Calculated properties

Task: estimate the r2SCAN result for an O atom (bonded to 3 Ga at 1.85 to 2.06 Å) in amorphous In-Ga-O with In:Ga = 1:5 (pristine structure from quench run 6) (remark: such values missed their lab check; a learned potential made the glass).
Answer: oxygen-17 quadrupolar coupling C_Q 5.05 MHz and asymmetry parameter η of the electric field gradient tensor 0.28

Q: What does r2SCAN give for an O atom (bonded to 2 In and 1 Zn; 1.53 Å from the defect) at interstitial H (charge +1; as a hydroxyl; nearest metals In at 2.6 Å, Zn at 2.6 Å, In at 2.6 Å, In at 2.7 Å and In at 3.2 Å) in amorphous In-Zn oxide (In:Zn = 1:1) (remark: such values missed their lab check; a learned potential made the glass)?
A: The oxygen-17 quadrupolar coupling C_Q is 2.86 MHz and the asymmetry parameter η of the electric field gradient tensor is 0.10.

Task: estimate the HSE06 on r2SCAN geometries result for an O atom (bonded to 1 In and 3 Ga; to 1 In and 2 Ga without the defect; 2.65 Å from the defect) at an O vacancy holding two H (charge 0; as two H on metals; the missing O was bonded to 2 Ga and 1 Zn; nearest metals Ga at 1.8 Å, Ga at 2.4 Å, Zn at 2.6 Å, Ga at 3.0 Å and Ga at 3.6 Å) in amorphous oxide with a metal composition of In:Ga:Zn = 1:4:1 (remark: such values missed their lab check; a learned potential made the glass; includes a lasting rearrangement of the glass).
Answer: oxygen-17 quadrupolar coupling C_Q -1.69 MHz

Q: What does HSE06 on r2SCAN geometries give for an O atom (bonded to 2 In and 1 Ga at 1.83 to 2.16 Å) in amorphous In-Ga-O with In:Ga = 2:1 (pristine structure from quench run 6) (remark: such values missed their lab check; a learned potential made the glass)?
A: The oxygen-17 quadrupolar coupling C_Q is 5.98 MHz.

Q: What does LAK on r2SCAN geometries give for an O atom (bonded to 2 In and 1 Ga; 3.08 Å from the defect) at an O vacancy holding one H (charge +1; as H on metal; the missing O was bonded to 2 In and 2 Zn; nearest metals Zn at 1.9 Å, Zn at 2.0 Å, In at 2.2 Å, In at 2.4 Å and Ga at 3.3 Å) in amorphous In-Ga-Zn oxide (In:Ga:Zn = 5:1:3) (remark: such values missed their lab check; a learned potential made the glass)?
A: The oxygen-17 quadrupolar coupling C_Q is 2.93 MHz.

Task: estimate the r2SCAN result for an O atom (bonded to 1 In, 1 Ga and 1 Zn; to 2 In, 1 Ga and 1 Zn without the defect; 2.65 Å from the defect) at an O vacancy holding two H (charge +2; as one H on metal and a hydroxyl; the missing O was bonded to 4 In; nearest metals In at 2.2 Å, In at 2.2 Å, In at 2.5 Å, Zn at 3.0 Å and In at 3.1 Å) in amorphous oxide with a metal composition of In:Ga:Zn = 2:1:3 (remark: such values missed their lab check; a learned potential made the glass; includes a lasting rearrangement of the glass).
Answer: oxygen-17 quadrupolar coupling C_Q 4.58 MHz and asymmetry parameter η of the electric field gradient tensor 0.30

Task: estimate the HSE06 on r2SCAN geometries result for an O atom (bonded to 2 In and 2 Zn; 2.80 Å from the defect) at an O vacancy holding one H (charge +1; as H on metal; the missing O was bonded to 2 In and 2 Zn; nearest metals Zn at 1.8 Å, Zn at 2.0 Å, In at 2.1 Å, In at 3.0 Å and In at 3.7 Å) in amorphous In-Zn oxide (In:Zn = 2:1) (remark: such values missed their lab check; a learned potential made the glass; includes a lasting rearrangement of the glass; the sign means little, as η is near 1).
Answer: oxygen-17 quadrupolar coupling C_Q 2.38 MHz

Q: What does LAK on r2SCAN geometries give for an O atom (bonded to 2 In and 2 Zn; 3.23 Å from the defect) at interstitial H (charge -1; as H on metal; nearest metals Zn at 1.6 Å, In at 2.2 Å, Zn at 2.4 Å, In at 3.1 Å and Zn at 3.1 Å) in amorphous In-Zn-O with In:Zn = 1:2 (remark: such values missed their lab check; a learned potential made the glass; usually not the lowest form at this charge)?
A: The oxygen-17 quadrupolar coupling C_Q is 2.47 MHz.

Task: estimate the r2SCAN result for an O atom (bonded to 4 Zn; to 5 Zn without the defect; 2.85 Å from the defect) at an O vacancy with one H 2.6 Å away (charge -1; as H on metal; the missing O was bonded to 1 Ga and 2 Zn; the metals nearest to the vacant site are Zn at 1.4 Å, Zn at 1.5 Å, Zn at 1.8 Å, Ga at 2.5 Å and Zn at 2.9 Å) in amorphous Ga-Zn-O with Ga:Zn = 1:5 (remark: such values missed their lab check; a learned potential made the glass; it may ionize in a larger cell; metals trap two of the electrons, and in HSE06 such forms are almost never as stable as charge +1; the sign means little, as η is near 1).
Answer: oxygen-17 quadrupolar coupling C_Q -2.19 MHz and asymmetry parameter η of the electric field gradient tensor 0.99

Task: estimate the LAK on r2SCAN geometries result for an O atom (of a hydroxyl; neighbours Ga at 1.86 Å (which has 5 O), Zn at 1.94 Å (4 O); H at 0.983 Å; 0.98 Å from the defect) at interstitial H (charge -1; as a hydroxyl; nearest metals Zn at 2.4 Å, Ga at 2.5 Å, Ga at 2.6 Å, Zn at 2.7 Å and Ga at 3.0 Å) in amorphous Ga-Zn oxide (Ga:Zn = 1:1) (remark: such values missed their lab check; a learned potential made the glass; metals trap two of the electrons; includes a lasting rearrangement of the glass; the sign means little, as η is near 1).
Answer: oxygen-17 quadrupolar coupling C_Q 5.64 MHz and asymmetry parameter η of the electric field gradient tensor 0.97

Task: estimate the LAK on r2SCAN geometries result for an O atom (bonded to 3 Ga; 3.09 Å from the defect) at an O vacancy with one H 2.1 Å away (charge -1; as H on metal; the missing O was bonded to 2 In, 1 Ga and 1 Zn; the metals nearest to the vacant site are In at 1.3 Å, In at 2.1 Å, Ga at 2.3 Å, Zn at 2.7 Å and Ga at 3.4 Å) in a-InGaZnO₄ obtained at a quenching rate of 3 K ps⁻¹ (remark: such values missed their lab check; a learned potential made the glass; metals trap two of the electrons, and in HSE06 such forms are almost never as stable as charge +1).
Answer: oxygen-17 quadrupolar coupling C_Q 3.46 MHz

Task: estimate the LAK on r2SCAN geometries result for an O atom (bonded to 2 In and 1 Ga; 3.26 Å from the defect) at an O vacancy (charge +2; the missing O was bonded to 3 In; nearest metals In at 2.2 Å, In at 2.5 Å, In at 3.1 Å, Ga at 3.5 Å and In at 3.5 Å) in amorphous oxide with a metal composition of In:Ga:Zn = 3:1:1 (remark: such values missed their lab check; a learned potential made the glass).
Answer: oxygen-17 quadrupolar coupling C_Q 3.87 MHz